Calculated properties

With r2SCAN+rVV10, we obtain for the reaction O-H* + HfCp2Cl2 → O-Hf(C5H5)Cl2* + CpH (HfCp2Cl2 = dichlorobis(cyclopentadienyl)hafnium) at a full inhibitor layer of (dimethylamino)trimethylsilane (bound by SiMe3(NMe2) + H* → SiC3H9* + C2H7N; 2.8 per nm²) on amorphous SiO2 with 4.1 OH per nm² (1.45 nm² cell) (remark: a spectator ligand has slipped on or left its metal; one patch of a glass that a learned potential made; the slab has a lower form) a reacting H-C distance at the transition state of 1.29 Å, a reacting Hf-O distance at the transition state of 2.21 Å, a reacting O-H distance at the transition state of 1.45 Å, a reacting Hf-C distance at the transition state (shortest of 5) of 2.46 Å and a reacting Hf-C distance at the transition state (longest of 5) of 2.64 Å.